Simulation summary

H in place of one Ru atom 2.3 Å below the stepped Ru(10-15) surface, H sits at the side of the vacancy, whose formation is included by RPBE on rescaled rev-vdW-DF2 geometries (remark: the same calculation in rev-vdW-DF2 missed its lab check on pure metals; metastable, as the impurity lies lower away from the site) => substitution energy of H for Ru, H from gaseous ½ H2, Ru returned to solid Ru 1.96 eV, solute segregation energy (zero at the corresponding site 3.9 Å deep, negative where this site is more stable) -0.50 eV
4H-SiC in No. 186, complex of a chlorine atom occupying a carbon lattice site and interstitial hydrogen, C_k site, net magnetic moment 0 μB when the charge is +2 and 1 μB when it is +1 by HISS (remark: other motions may carry the capture; the carrier moves to other atoms on the way, and a lower barrier may exist; such barriers missed their lab check, and real ones can be far lower) => Marcus electron-capture barrier, q = +2 0.06 eV
SiH2Cl2* scission to SiH2Cl* + Cl* on Si-terminated PtSi (011) (axis convention b < a < c) precovered by 17.7 Pt nm⁻², lateral cell area: 1.58 nm² by harmonic transition-state theory on rev-vdW-DF2 (remark: this method missed its lab check on clean surfaces' barriers; the path may rise further; only an estimate, as no saddle converged; further bonds break past the saddle) => log10 of the reactive sticking probability at 300 °C 0.0
bare (10-10) surface of GaN, ordered monolayer of the thiol C6HF5S (R-SH → RS* + H*, R = pentafluorophenyl, H* on a surface anion), molecules packed at 3.04 per nm², 1 to a cell by BEEF-vdW on rev-vdW-DF2 geometries (remark: not checked against measurements) => monolayer formation energy per molecule from the uncoated substrate and the vapor (negative values favorable) -2.77 eV
a-GaZnO (Ga:Zn = 2:1), O atom (bonded to 2 Ga and 1 Zn; 3.84 Å from the defect) at an O vacancy with one H 4.1 Å away (charge -1; as H on metal; the missing O was bonded to 2 Ga and 1 Zn; the metals nearest to the vacant site are Zn at 1.3 Å, Ga at 1.4 Å, Ga at 2.5 Å, Ga at 3.3 Å and Ga at 3.7 Å) by LAK on r²SCAN geometries (remark: such values missed their lab check; a learned potential made the glass; metals trap two of the electrons; includes a lasting rearrangement of the glass) => ¹⁷O quadrupole coupling constant (C_Q) 4.77 MHz
Si(100)-(2×1), with one H on each dimer atom, O atom (bonded to H, and to Si of the surface) of intact adsorbed OH, coverage 0.85 per nm² by HSE06 ΔSCF on r²SCAN+rVV10 geometries (remark: its lab check passed, but had no case like this; a bond of the surface opens) => BE(O 1s) relative to E_vac of the surface prior to adsorption (single-line experimental calibration) 536.77 eV
beta-Ga2O3 in C2/m, Ag on Ga's site, charge -1, spin 1/2, on the Ga site with 6 O at a mean 2.00 Å, about C1 symmetry, nucleus: O with 3 Ga at 1.85 to 2.04 Å and 1 Ag at 2.25 Å, 2.25 Å from the atom with the most spin by HSE => isotropic part of the ¹⁷O hyperfine tensor -38.2 MHz, A_dip(¹⁷O) (A∥ = A_iso + 2A_dip) -13.5 MHz, ¹⁷O quadrupole coupling constant -2.80 MHz, electric field gradient asymmetry parameter 0.68, Voronoi spin population of the atom 0.076 electrons, spin-up minus spin-down s occupation in the atom's PAW sphere 0.005 electrons
SiH2(OH)-SnH3 + HO2⁻ reaction in aqueous solution (Si–Sn bond oxidation, SiGeSn cluster model), 1 M etchant, +3 explicit H2O, multi-step oxidation by ωB97M-V/SMD//B3LYP-D4 (remark: this method missed its lab check) => ΔG‡ at 25 °C (maximum rise in G from the reactants or any prior minimum) 31.7 kJ mol⁻¹, base-10 logarithm of the per-bond Eyring rate in s⁻¹ at 25 °C and an etchant concentration of 1 mol L⁻¹ 7.2, decimal logarithm of the second-order Eyring rate coefficient per bond in dm³ mol⁻¹ s⁻¹ at 25 °C and infinite dilution 9.6
As(Ga)3 dangling-bond defect near the GaAs(110)/HfO2 interface, 1.2 Å into the GaAs from interface 2, the lower (110) face of GaAs against HfO2, total charge +1, reaction: As-H → bare As + H in a nearby bond by HSE (remark: one path at one site in one model; the bonds that change differ from those named; a carrier stays in the bands, so the reacting atoms have another charge; not checked against measurements) => forward activation energy 1.44 eV, reverse energy barrier 1.45 eV, reaction energy -0.01 eV
LaF3 (0001) surface, ligand transfer F* + Zn(CH3)2 → CH3* + ZnF(CH3), which hands CH3 to a top La atom (originally bonded to 9 F), A = 1.33 nm² per surface cell by RPBE//r²SCAN+rVV10 (remark: r2SCAN+rVV10 missed its lab check on barriers; a lower path may exist; the ligand ends on another atom) => effective activation energy E_a,eff (largest uphill climb from any state to a later one, desorption included) 2.01 eV
zinc-blende InP, complex of a selenium atom occupying a phosphorus lattice site and the phosphorus vacancy, charge +1, spin 1/2, about C1 symmetry, nucleus: P with 4 In at 2.55 to 2.56 Å, 2.55 Å from the atom with the most spin by HSE (remark: this charge is never the stable one; the isotropic part lacks core polarization) => ³¹P isotropic hyperfine interaction a_iso 129 MHz, axial hyperfine parameter b of phosphorus-31 (with A∥ = a + 2b) 21.9 MHz
bare Ir(111) surface, O atom (bonded to 3 Ir of the surface) of the adsorbed product of the step RuO4 → RuO3* + O*, adsorbed at an areal density of 0.98/nm² by PBEsol ΔSCF on r²SCAN+rVV10 geometries (remark: not checked against measurements; the product may have lower forms) => ΔBE(O 1s) vs. O bonded to Ru in RuO4(g) (adsorbate-free surface work function Φ added) -3.32 eV